First-principles data

AcPdP in I41md
functional: DFT-r2SCAN
average volume per atom: 22.9 Å³ per atom

WSe2: monolayer WSe2 with 2 Nb added, and 1 Se and 2 W removed, structure 0049d6
functional: DFT-r2SCAN
energy difference ΔE with respect to the starting configuration: -0.30 eV